Calculated properties

Crystal; Space group; Case; Functional; Remark; Surface energy [J/m2]
Sc2Ca2Sb2P; I4/mmm; (100) facet, 12.1 Å slab; r2SCAN; -; 0.65
Sn6In5; C2/m; (110) facet, 10.8 Å slab; HSE06; doubtful: it includes the strain energy of another functional's geometry; 0.34
PdMnYSi2; I-4m2; (100) facet, 6.0 Å slab; optB88-vdW; doubtful: it includes the strain energy of another functional's geometry; 1.91
RuP3; P-1; (001) surface, 10.9 Å film; SOGGA; doubtful: it includes the strain energy of another functional's geometry; 1.99